[r2SCAN meta-GGA] SrMgIr2Ga2 in No. 164 (remark: metallic, and in good metals electrons carry most of the heat): K/μ = 1.96, P-wave velocity V_P = 4.07 km s⁻¹, transverse sound velocity = 2.24 km s⁻¹, Debye velocity = 2.50 km s⁻¹, Debye characteristic temperature = 276 K, lower limit of lattice thermal conductivity = 0.65 W/m·K
[r2SCAN meta-GGA] ordered Mg1.5Zn0.5Cu in No. 123: energy width ΔE of the hyperbolic window = 0.00 eV, average interband contribution to Im(ε) in the 800–2500 nm range = 33
[r2SCAN meta-GGA] CaMg9Ni3 in No. 12: Ca 3d PDOS at E_F (states/eV/Ca atom) = 0.79, Ni 3d PDOS at E_F (states/eV/Ni atom) = 0.51
[r2SCAN meta-GGA] ScFe2BP in I4mm: average Bader charge of Sc = 1.61 e, average Bader charge of Fe = 0.24 e, average Bader charge of B = -0.71 e, average Bader charge of P = -1.38 e
[r²SCAN+U] TlPuSn2Cl8 in No. 2: VBM offset between the two spin channels = 0.44 eV, onset of opposite-spin states above the bottom of the conduction band = 1.37 eV
[r2SCAN meta-GGA] ScPtAl5 in No. 123: nearest-neighbour bond length d(Pt–Al) = 2.54 Å, closest Al–Al contact distance = 2.81 Å, nearest-neighbour bond length d(Sc–Al) = 2.88 Å
[r2SCAN meta-GGA] ordered TiCoCuGa0.5Al0.5 in No. 115: logarithmic volume derivative of the magnetic moment = 1.51, incompressibility K = 155 GPa
[HSE06 hybrid DFT] YMnCl6 in No. 5: calculated lowest direct bandgap = 1.60 eV